DFT results

Formula	Symmetry	Functional	Result
Ca3Cu2Zn4	C2/m	DFT-r2SCAN	plasma frequency 4.71 eV; rms band velocity at the Fermi level 5.69 ×10⁵ m/s; interconnect figure of merit ρλ 13.9 ×10⁻¹⁶ Ω m²; minimum plasma frequency 4.37 eV; largest principal value of ω_p 4.99 eV; figure of merit ρλ along the optimal transport axis 12.4 ×10⁻¹⁶ Ω m²
intermetallic Ti2AuAl2	No. 127	DFT-r2SCAN	plasma frequency 2.37 eV; rms band velocity at the Fermi level 3.32 ×10⁵ m/s; interconnect figure of merit ρλ 29.5 ×10⁻¹⁶ Ω m²; minimum plasma frequency 1.81 eV; largest principal value of ω_p 3.20 eV; figure of merit ρλ along the optimal transport axis 16.2 ×10⁻¹⁶ Ω m²
LaSc3Ni8	P3m1	DFT-r2SCAN	plasma frequency 2.35 eV; rms band velocity at the Fermi level 2.07 ×10⁵ m/s; interconnect figure of merit ρλ 20.4 ×10⁻¹⁶ Ω m²; minimum plasma frequency 1.99 eV; largest principal value of ω_p 2.94 eV; figure of merit ρλ along the optimal transport axis 13.7 ×10⁻¹⁶ Ω m²
Pd2Pt8Ge	C2/m	DFT-r2SCAN	plasma frequency 3.40 eV; rms band velocity at the Fermi level 2.54 ×10⁵ m/s; interconnect figure of merit ρλ 12.5 ×10⁻¹⁶ Ω m²; minimum plasma frequency 3.18 eV; largest principal value of ω_p 3.54 eV; figure of merit ρλ along the optimal transport axis 11.2 ×10⁻¹⁶ Ω m²
CsCuZrTeS2	No. 63	r2SCAN+rVV10	plasma frequency 0.32 eV; rms band velocity at the Fermi level 1.97 ×10⁵ m/s; minimum plasma frequency 0.05 eV; largest principal value of ω_p 0.48 eV; figure of merit ρλ along the optimal transport axis 508 ×10⁻¹⁶ Ω m²
intermetallic VWMo6	No. 123	DFT-r2SCAN	plasma frequency 6.81 eV; rms band velocity at the Fermi level 7.57 ×10⁵ m/s; interconnect figure of merit ρλ 8.75 ×10⁻¹⁶ Ω m²; minimum plasma frequency 6.72 eV; largest principal value of ω_p 6.86 eV; figure of merit ρλ along the optimal transport axis 8.66 ×10⁻¹⁶ Ω m²
intermetallic Mg5PdAl	No. 123	DFT-r2SCAN	plasma frequency 6.13 eV; rms band velocity at the Fermi level 9.51 ×10⁵ m/s; interconnect figure of merit ρλ 13.0 ×10⁻¹⁶ Ω m²; minimum plasma frequency 5.74 eV; largest principal value of ω_p 6.32 eV; figure of merit ρλ along the optimal transport axis 12.3 ×10⁻¹⁶ Ω m²
PdIn6Sb2 (palladium indium antimonide)	No. 189	r2SCAN+rVV10	plasma frequency 4.94 eV; rms band velocity at the Fermi level 8.14 ×10⁵ m/s; interconnect figure of merit ρλ 17.3 ×10⁻¹⁶ Ω m²; minimum plasma frequency 4.71 eV; largest principal value of ω_p 5.05 eV; figure of merit ρλ along the optimal transport axis 16.9 ×10⁻¹⁶ Ω m²
MgRh2IrB	P4/mmm	DFT-r2SCAN	plasma frequency 4.53 eV; rms band velocity at the Fermi level 4.64 ×10⁵ m/s; interconnect figure of merit ρλ 11.4 ×10⁻¹⁶ Ω m²; minimum plasma frequency 4.52 eV; largest principal value of ω_p 4.53 eV; figure of merit ρλ along the optimal transport axis 11.4 ×10⁻¹⁶ Ω m²
WCo10B3 (tungsten cobalt boride)	No. 225	DFT-r2SCAN	plasma frequency 2.11 eV; rms band velocity at the Fermi level 1.80 ×10⁵ m/s; interconnect figure of merit ρλ 26.5 ×10⁻¹⁶ Ω m²; degree of spin polarization of the current 32 %
intermetallic Ca3RhCu	No. 59	DFT-r2SCAN	plasma frequency 3.36 eV; rms band velocity at the Fermi level 5.17 ×10⁵ m/s; interconnect figure of merit ρλ 23.4 ×10⁻¹⁶ Ω m²; minimum plasma frequency 2.87 eV; largest principal value of ω_p 3.96 eV; figure of merit ρλ along the optimal transport axis 16.9 ×10⁻¹⁶ Ω m²
Mg8Sn2Si	C2/m	DFT-r2SCAN	plasma frequency 4.84 eV; rms band velocity at the Fermi level 8.63 ×10⁵ m/s; interconnect figure of merit ρλ 18.8 ×10⁻¹⁶ Ω m²; minimum plasma frequency 3.51 eV; largest principal value of ω_p 6.28 eV; figure of merit ρλ along the optimal transport axis 12.0 ×10⁻¹⁶ Ω m²
intermetallic HfRhIn	No. 189	DFT-r2SCAN	plasma frequency 2.02 eV; rms band velocity at the Fermi level 2.58 ×10⁵ m/s; interconnect figure of merit ρλ 33.5 ×10⁻¹⁶ Ω m²; minimum plasma frequency 1.79 eV; largest principal value of ω_p 2.43 eV; figure of merit ρλ along the optimal transport axis 22.3 ×10⁻¹⁶ Ω m²
ZrAuAl	Pnma	DFT-r2SCAN	plasma frequency 3.17 eV; rms band velocity at the Fermi level 3.99 ×10⁵ m/s; interconnect figure of merit ρλ 20.8 ×10⁻¹⁶ Ω m²; minimum plasma frequency 2.79 eV; largest principal value of ω_p 3.59 eV; figure of merit ρλ along the optimal transport axis 16.5 ×10⁻¹⁶ Ω m²
La2RhGe3 (lanthanum rhodium germanide)	No. 25	DFT-r2SCAN	plasma frequency 2.55 eV; rms band velocity at the Fermi level 3.83 ×10⁵ m/s; interconnect figure of merit ρλ 30.5 ×10⁻¹⁶ Ω m²; minimum plasma frequency 1.95 eV; largest principal value of ω_p 2.89 eV; figure of merit ρλ along the optimal transport axis 24.5 ×10⁻¹⁶ Ω m²
intermetallic Nb5Rh4Ir	No. 123	DFT-r2SCAN	plasma frequency 7.02 eV; rms band velocity at the Fermi level 6.16 ×10⁵ m/s; interconnect figure of merit ρλ 6.46 ×10⁻¹⁶ Ω m²; minimum plasma frequency 6.53 eV; largest principal value of ω_p 7.26 eV; figure of merit ρλ along the optimal transport axis 5.91 ×10⁻¹⁶ Ω m²
Ba3MgGa	Cmcm	r2SCAN+rVV10	plasma frequency 2.55 eV; rms band velocity at the Fermi level 4.18 ×10⁵ m/s; interconnect figure of merit ρλ 33.2 ×10⁻¹⁶ Ω m²; minimum plasma frequency 1.19 eV; largest principal value of ω_p 3.07 eV; figure of merit ρλ along the optimal transport axis 22.6 ×10⁻¹⁶ Ω m²
intermetallic TiCu3Au4	No. 51	DFT-r2SCAN	plasma frequency 3.31 eV; rms band velocity at the Fermi level 3.52 ×10⁵ m/s; interconnect figure of merit ρλ 17.5 ×10⁻¹⁶ Ω m²; minimum plasma frequency 2.94 eV; largest principal value of ω_p 3.69 eV; figure of merit ρλ along the optimal transport axis 14.2 ×10⁻¹⁶ Ω m²
intermetallic Zr3Fe7ZnAl	No. 160	DFT-r2SCAN	plasma frequency 1.24 eV; rms band velocity at the Fermi level 1.49 ×10⁵ m/s; interconnect figure of merit ρλ 51.9 ×10⁻¹⁶ Ω m²; minimum plasma frequency 1.03 eV; largest principal value of ω_p 1.34 eV; figure of merit ρλ along the optimal transport axis 46.3 ×10⁻¹⁶ Ω m²
HfRhCu2	I4/mmm	DFT-r2SCAN	plasma frequency 4.88 eV; rms band velocity at the Fermi level 6.26 ×10⁵ m/s; interconnect figure of merit ρλ 14.6 ×10⁻¹⁶ Ω m²; minimum plasma frequency 4.12 eV; largest principal value of ω_p 5.22 eV; figure of merit ρλ along the optimal transport axis 12.8 ×10⁻¹⁶ Ω m²
SrRuIrGe2 (strontium ruthenium iridium germanide)	No. 119	DFT-r2SCAN	plasma frequency 3.71 eV; rms band velocity at the Fermi level 4.92 ×10⁵ m/s; interconnect figure of merit ρλ 18.0 ×10⁻¹⁶ Ω m²; minimum plasma frequency 3.20 eV; largest principal value of ω_p 4.57 eV; figure of merit ρλ along the optimal transport axis 12.3 ×10⁻¹⁶ Ω m²
intermetallic MoRh6Zn	No. 123	DFT-r2SCAN	plasma frequency 4.88 eV; rms band velocity at the Fermi level 3.97 ×10⁵ m/s; interconnect figure of merit ρλ 9.20 ×10⁻¹⁶ Ω m²; minimum plasma frequency 4.00 eV; largest principal value of ω_p 5.26 eV; figure of merit ρλ along the optimal transport axis 7.80 ×10⁻¹⁶ Ω m²
intermetallic Hf3IrCu2	No. 164	DFT-r2SCAN	plasma frequency 3.00 eV; rms band velocity at the Fermi level 2.83 ×10⁵ m/s; interconnect figure of merit ρλ 17.3 ×10⁻¹⁶ Ω m²; minimum plasma frequency 2.83 eV; largest principal value of ω_p 3.33 eV; figure of merit ρλ along the optimal transport axis 14.2 ×10⁻¹⁶ Ω m²
SmPdSb2	P4/nmm	DFT-r2SCAN	plasma frequency 4.21 eV; rms band velocity at the Fermi level 5.26 ×10⁵ m/s; interconnect figure of merit ρλ 16.5 ×10⁻¹⁶ Ω m²; minimum plasma frequency 2.58 eV; largest principal value of ω_p 4.82 eV; figure of merit ρλ along the optimal transport axis 12.7 ×10⁻¹⁶ Ω m²
La2Ru2Cu	Immm	DFT-r2SCAN	plasma frequency 3.67 eV; rms band velocity at the Fermi level 4.54 ×10⁵ m/s; interconnect figure of merit ρλ 17.9 ×10⁻¹⁶ Ω m²; minimum plasma frequency 2.91 eV; largest principal value of ω_p 4.64 eV; figure of merit ρλ along the optimal transport axis 11.9 ×10⁻¹⁶ Ω m²
intermetallic Ba8NiAu2Zn	No. 10	DFT-r2SCAN	plasma frequency 1.89 eV; rms band velocity at the Fermi level 2.84 ×10⁵ m/s; interconnect figure of merit ρλ 41.9 ×10⁻¹⁶ Ω m²; minimum plasma frequency 1.78 eV; largest principal value of ω_p 2.02 eV; figure of merit ρλ along the optimal transport axis 36.6 ×10⁻¹⁶ Ω m²
PdPtTe4 (palladium platinum telluride)	No. 10	r2SCAN+rVV10	plasma frequency 4.41 eV; rms band velocity at the Fermi level 6.28 ×10⁵ m/s; interconnect figure of merit ρλ 17.5 ×10⁻¹⁶ Ω m²; minimum plasma frequency 4.11 eV; largest principal value of ω_p 4.65 eV; figure of merit ρλ along the optimal transport axis 16.6 ×10⁻¹⁶ Ω m²
La5Ga2Te (lanthanum gallium telluride)	No. 140	DFT-r2SCAN	plasma frequency 2.01 eV; rms band velocity at the Fermi level 2.31 ×10⁵ m/s; interconnect figure of merit ρλ 29.9 ×10⁻¹⁶ Ω m²; minimum plasma frequency 1.82 eV; largest principal value of ω_p 2.35 eV; figure of merit ρλ along the optimal transport axis 22.6 ×10⁻¹⁶ Ω m²
Ca2PdGe3 (calcium palladium germanide)	No. 69	DFT-r2SCAN	plasma frequency 3.29 eV; rms band velocity at the Fermi level 5.10 ×10⁵ m/s; interconnect figure of merit ρλ 24.8 ×10⁻¹⁶ Ω m²; minimum plasma frequency 2.47 eV; largest principal value of ω_p 3.78 eV; figure of merit ρλ along the optimal transport axis 18.7 ×10⁻¹⁶ Ω m²
intermetallic CaLa2Pd	No. 62	DFT-r2SCAN	plasma frequency 1.88 eV; rms band velocity at the Fermi level 2.52 ×10⁵ m/s; interconnect figure of merit ρλ 37.4 ×10⁻¹⁶ Ω m²; minimum plasma frequency 1.73 eV; largest principal value of ω_p 2.00 eV; figure of merit ρλ along the optimal transport axis 32.5 ×10⁻¹⁶ Ω m²
Sc3AsOS	No. 11	DFT-r2SCAN	plasma frequency 2.53 eV; rms band velocity at the Fermi level 3.23 ×10⁵ m/s; interconnect figure of merit ρλ 28.0 ×10⁻¹⁶ Ω m²; minimum plasma frequency 1.17 eV; largest principal value of ω_p 3.07 eV; figure of merit ρλ along the optimal transport axis 19.2 ×10⁻¹⁶ Ω m²
PdGeIrO6	No. 163	DFT-r2SCAN	plasma frequency 1.56 eV; rms band velocity at the Fermi level 1.82 ×10⁵ m/s; interconnect figure of merit ρλ 40.5 ×10⁻¹⁶ Ω m²; minimum plasma frequency 1.46 eV; largest principal value of ω_p 1.75 eV; figure of merit ρλ along the optimal transport axis 33.4 ×10⁻¹⁶ Ω m²